Task: estimate the a mean-field microkinetic model on r2SCAN+rVV10//rev-vdW-DF2 (worse than guessing on published processes) result for iridium thermal ALD on the Ir(111) surface by alternating IrH(CO)₄ and N₂O pulses (doses: 10 Pa for 2 s then 100 Pa for 10 s, with 5 s purges) (remark: this model missed its lab check; the model has no sink for the precursor's carbon, so any that stays limits growth; unlimited, CVD-like growth from an endless supply of gas).
Answer: net number of Ir atoms deposited per unit area per cycle at 200 °C 310 atoms/nm², net number of Ir atoms deposited per unit area per cycle at 300 °C 34000 atoms/nm² and net number of Ir atoms deposited per unit area per cycle at 400 °C 120000 atoms/nm²

Task: estimate the a mean-field microkinetic model on r2SCAN+rVV10//rev-vdW-DF2 (worse than guessing on published processes) result for the CpIr(C2H4)2/Si₂H₆ thermal ALD process for IrSi on Si-terminated IrSi(011) (b < a < c) (doses: 10 Pa for 2 s then 100 Pa for 10 s, with 5 s purges) (remark: this model missed its lab check; growth from the precursor alone may be false; the model has no sink for the precursor's carbon, so any that stays limits growth; no growth of IrSi, with solid SiC favoured; that may be false, as this functional puts deposition too far uphill; not yet steady).
Answer: net number of Ir atoms deposited per unit area per cycle at 100 °C 0.00 atoms/nm² and net number of Si atoms deposited per unit area per cycle at 100 °C 0.00 atoms/nm²